First-principles data

crystal	space group	case	theory	remark	result
BaO$_{6}$PbSn$_{2}$	#25	substitutional strontium on the barium site (Sr$_{Ba}$), 1 in 4	DFT-r2SCAN	-	substitution energy 0.05 eV
V2P	Pnma	-	DFT-r2SCAN	-	density of states within about 0.4 eV of the Fermi level 0.749 states/eV per atom
AuBiPd$_{2}$	-	(110) surface slab, about 9 Å thick, with Cu for the outermost Au	DFT-PBEsol	doubtful	density of states within about 0.2 eV of the Fermi level 0.491 states/eV per atom
AuLa$_{4}$Pt$_{3}$	#25	-	DFT-r2SCAN	-	lattice constant a 4.004 Å; lattice constant b 4.627 Å; lattice constant c 11.18 Å
BaFe$_{2}$O$_{9}$SnSr$_{2}$	#164	-	DFT-PBEsol	-	volume 12.1 Å³/atom
GeSn	#4	(001) surface, 15.1 Å film, hydrogen-capped	DFT-HSE06	-	calculated band gap 1.00 eV
HfNi$_{3}$Zn$_{2}$	#164	substitutional indium on the zinc site (In$_{Zn}$) (next to 3 Hf, 8 Ni and 3 Zn), 1 in 12	DFT-r2SCAN	doubtful	substitution energy 0.33 eV
BaGa$_{2}$Ni$_{2}$	#139	(100) surface, 10.4 Å film	HSEsol	doubtful: it includes the strain energy of another functional's geometry	surface energy 0.98 J/m2
Mn$_{5}$Nb$_{4}$Ta	#123	-	DFT-PBEsol	-	formation energy -0.18 eV/atom
MgNNi	#131	-	PBEsol+DMFT	-	largest lasting moment of a d shell in the paramagnet 0.239 μB; largest instantaneous moment of a d shell 1.049 μB
Se$_{10}$Sn$_{2}$TiZr$_{2}$	#12	neutral selenium vacancy (V$_{Se}$) (next to 1 Ti and 2 Zr), 30-atom cell, from the pure elements	SCAN+rVV10	doubtful: it includes the strain energy of another functional's geometry	formation energy 2.73 eV
TaPd6Cu5	Cmmm	(010) surface, 17.6 Å film	DFT-HSE06	-	work function 4.45 eV